Simulation summary

V-Ni-Ga compound V$_{2}$Ni$_{3}$Ga (space group #65) | r2SCAN | atomic volume 12.1 Å3/atom
AgCu2F5 (space group Cmcm) | r2SCAN | effective mass of holes in the a direction 1.5 m0
WCrCo2 (space group P4/mmm) | r2SCAN | imaginary part of the dielectric constant due to interband transitions at 3 eV 26 | imaginary part of the dielectric constant due to interband transitions at 5 eV 11
silver bismuth chromium oxide AgBiCr$_{4}$O$_{14}$ (space group #79) | r2SCAN | m*$_{h}$,∥c 40 m0
scandium magnesium nitride Sc$_{3}$MgN (space group #8) | r2SCAN | formation enthalpy -0.84 eV per atom
Sc-Ru-In compound ScRuIn$_{2}$ (space group #63) | r2SCAN | Drude plasma frequency 3.63 eV | rms band velocity at the Fermi level 4.95 ×10⁵ m/s | ρ$_{0λ}$ product 19.3 ×10⁻¹⁶ Ω m² | lowest plasma frequency ω$_{p}$ 3.29 eV | largest principal plasma frequency 3.83 eV | resistivity scaling figure of merit ρλ for the best axis 18.0 ×10⁻¹⁶ Ω m²
AgRb$_{4}$I$_{2}$Br (space group #10) | r2SCAN+rVV10 shifted to the HSE06 gap | static index of refraction (electronic only) 1.84 | clamped-ion dielectric permittivity ε(∞) 3.39 | real refractive index (589 nm) 2.01 | optical birefringence (λ → ∞) 0.034 | birefringence at 589 nm 0.152 | direct absorption onset at α = 1 μm⁻¹ 2.54 eV
BaPt(AsO4)2 (space group C2/m) | r2SCAN | modulus of elasticity in shear 34.2 GPa | Young's modulus of elasticity 87.2 GPa | Poisson's ratio σ 0.28 | mass per unit volume 5.82 g/cm3 | modulus of hydrostatic compression 56.6 GPa | A$_{U}$ 1.4
La-Rh compound La$_{2}$Rh$_{3}$ (space group #43) | r2SCAN | La-5d N(E$_{F}$) per eV per La atom 0.62 | La-4f N(E$_{F}$) per eV per La atom 0.065 | Rh-4d N(E$_{F}$) per eV per Rh atom 0.96
titanium ruthenium arsenide Ti$_{6}$RuAs$_{2}$ (space group #189) | r2SCAN | average Bader volume of Ti 11.9 Å3 | average Bader volume of Ru 25.4 Å3 | average Bader volume of As 23.7 Å3
barium silver nitride Ba$_{3}$Ag$_{2}$N (space group #15) | r2SCAN | Ba 5p electron count per atom (filled states) 6.0 | DOS-weighted average of E − E$_{F}$ over occupied Ba 5p states -13.84 eV | Ag 4d electron count per atom (filled states) 9.9 | DOS-weighted average of E − E$_{F}$ over occupied Ag 4d states -4.81 eV | N 2p electron count per atom (filled states) 4.7 | DOS-weighted average of E − E$_{F}$ over occupied N 2p states -1.68 eV
manganese copper germanide Mn$_{2}$CuGe$_{2}$ (space group #51) | r2SCAN | modulus of elasticity in shear 61.4 GPa | Young's modulus of elasticity 152 GPa | Poisson's ratio σ 0.24 | mass per unit volume 7.31 g/cm3 | modulus of hydrostatic compression 96.3 GPa | A$_{U}$ 0.31
iron nickel palladium nitride Fe$_{2}$NiPdN (space group #123) | r2SCAN | nitrogen electric field gradient (V$_{zz}$) 0.66 ×10²¹ V/m² | asymmetry parameter of the electric field gradient at N 0.00 | N NQCC (absolute value) 0.326 MHz | max. NQR freq. (N) 0.244 MHz
Ca4Al2Sn5 (space group P2/m) | r2SCAN | L* 78 | CIELAB red-green coordinate a* 1 | CIELAB b* (+ yellow, − blue) 3 | colour coordinate C* (CIELAB) 4
PtCu$_{2}$Ho$_{2}$Ba$_{3}$O$_{10}$ (space group #12) | r2SCAN shifted to the HSE06 gap | static index of refraction (electronic only) 2.06 | clamped-ion dielectric permittivity ε(∞) 4.24 | real refractive index (589 nm) 2.11 | optical birefringence (λ → ∞) 0.118 | birefringence at 589 nm 0.145 | V$_{d}$ 27
niobium vanadium silicide NbVSi$_{4}$ (space group #3) | r2SCAN | elastic stiffness constant C$_{46}$ -0.3 GPa